Computed values

| Crystal | Symmetry | Method | Result |
|---|---|---|---|
| TaCr₂Ba₃O₉ | Ama2 | r²SCAN+U | 5p-projected electron count per Ba site in the occupied bands 5.9; barium 5p band centre (filled states only, valence band top at zero) -11.22 eV; 3d-projected electron count per Cr site in the occupied bands 4.0; chromium 3d band centre (filled states only, valence band top at zero) -2.67 eV; 5d-projected electron count per Ta site in the occupied bands 2.5; tantalum 5d band centre (filled states only, valence band top at zero) -4.46 eV |
| Al₄Ag₃MgCa₂ | P-4m2 | r2SCAN | unscreened Drude ħω_p 6.17 eV; smallest principal Drude plasma energy ħω_p 5.55 eV; lowest plasmon energy 11.97 eV; Q_LSP (−ε′/ε″) at 633 nm 1.1; solar absorptance at zero transmittance 28 %; T_lum (film thickness 10 nm) 44 % |
| Cu₄TeSeS₂ | I-4 | r2SCAN | V_zz at the Cu nucleus 4.37 ×10²¹ V/m²; EFG asymmetry parameter η at the Cu site 0.39; Cu quadrupolar coupling constant C_Q (absolute value) 23.3 MHz; highest pure quadrupole resonance frequency of copper 11.9 MHz; V_zz at the Te nucleus 1.75 ×10²¹ V/m²; EFG asymmetry parameter η at the Te site 0.00 |
| SnIn₄Co₂Hf₄ | P2/m | r2SCAN | magnetization M 0.00 μB per atom |
| C₈H₁₁Cl₃CuN₄O₃ | P-1 | r²SCAN+rVV10 | V_zz at the Cu nucleus -11.5 ×10²¹ V/m²; EFG asymmetry parameter η at the Cu site 0.54; Cu quadrupolar coupling constant C_Q (absolute value) 61.0 MHz; highest pure quadrupole resonance frequency of copper 32.0 MHz |
| C₅H₈BF₃N₂ | P2₁/m | r²SCAN+rVV10 | formation enthalpy -0.73 eV per atom |
| In₃PdLa₂CaGe₂ | Amm2 | r2SCAN | ρλ figure of merit along the worst transport axis 33.8 ×10⁻¹⁶ Ω m² |
| Mg₂AlO₅B | Pbam | r2SCAN | electron effective mass along the c axis 0.37 m_e; m_e* along b 0.47 m_e; effective electron mass in the a direction 0.49 m_e |